Computed values

Ag3Cu (100) (P4/nmm, no. 129), 8.5-Å-thick slab by HSE06 (remark: doubtful: it includes the strain energy of another functional's geometry) → specific surface energy 0.99 J m-2
orthorhombic tungsten diphosphide, Se_P (4-fold site), substituted fraction x = 1/24 by HSE06 → DOS near EF (about ±0.4 eV) 0.106 states/eV per atom
Mg3Au2In (Pmc21, no. 26), Zn_In, substituted fraction x = 1/4 by vdW-DF2 (remark: doubtful: it includes the strain energy of another functional's geometry) → substitution energy E_sub 0.15 eV
WCo3, (100) film, about 8 Å thick ({0001} on the underlying hexagonal axes) by HISS (remark: doubtful) → electron work function 4.99 eV